Simulation summary

Formula; Symmetry; System; Theory; Remark; Result
α-quartz SiO2; P3221; Al on Si's site next to C on O's site; HSE06; Al_Si–C_O(+3) may not be converged; "metastable triple donor level (+3/+2) above Ev 2.19 eV; metastable triple donor level (+3/+2) below Ec 5.62 eV"
rhombohedral LaAlO3; R-3c; F on O's site next to a vacancy of Al; r²SCAN; "the host may rearrange around F_O–v_Al(+1); the host may rearrange around F_O–v_Al(0); a level of F_O–v_Al may be missing"; metastable donor level (+1/0) above Ev 0.40 eV
alpha-quartz GeO2; P3121; Y on Ge's site next to Y on Ge's site; HSE06; "Y_Ge–Y_Ge(-2) is lower with its parts further apart; Y_Ge–Y_Ge(-2) may not be converged"; "metastable double acceptor level (-1/-2) above Ev 3.14 eV; metastable double acceptor level (-1/-2) below Ec 2.41 eV"
alpha-Al2O3; R-3c; Cl on O's site next to La on Al's site; r²SCAN; "Cl_O–La_Al(-1) is lower with its parts further apart; the host may rearrange around Cl_O–La_Al(-1)"; metastable acceptor level (0/-1) above Ev 7.07 eV
baddeleyite (zirconium oxide); -; O_i–H_i complex; r²SCAN; -; "metastable triple donor level (+3/+2) above Ev -0.04 eV; metastable double donor level (+2/+1) above Ev 0.12 eV"
β-gallia; -; V_O–V_O complex; r²SCAN; v_O–v_O(+4) is lower with its parts further apart; metastable transition level (+4/+3) above Ev 1.45 eV
C (carbon); No. 227; As_C–As_C complex; HSE06; "As_C–As_C(0) is lower with its parts further apart; As_C–As_C(-1) is lower with its parts further apart"; "metastable acceptor level (0/-1) above Ev 5.04 eV; metastable acceptor level (0/-1) below Ec 0.26 eV"
ZrSiO4; I41/amd; La on Zr's site next to La on Zr's site; PBE0; -; metastable double acceptor level (-1/-2) above Ev 1.14 eV
baddeleyite-type hafnium dioxide; -; C_O–Ba_Hf complex; r²SCAN; -; "metastable triple donor level (+3/+2) above Ev 0.83 eV; metastable donor level (+1/0) above Ev 2.71 eV; metastable transition level (-3/-4) above Ev 3.40 eV"
sinoite (disilicon dinitride oxide); -; O_N–C_N complex; r²SCAN; C_N–O_N(-1) is lower with its parts further apart; metastable double acceptor level (-1/-2) above Ev 4.16 eV